Simulation summary

According to r2SCAN, the 12 O atoms (those within 4 Å of the defect) at interstitial H (charge -1; as H on metal; nearest metals Ga at 1.6 Å, Ga at 2.9 Å, In at 3.4 Å, In at 3.4 Å and Ga at 3.5 Å) in amorphous In-Ga oxide (In:Ga = 1:5) (remark: not checked against measurements; a learned potential made the glass; usually not the lowest form at this charge; without the cell's charged background, about 0.2 eV higher per unit of positive charge) has a mean initial-state ΔE_B(O 1s) relative to the same atoms with no defect of -0.03 eV.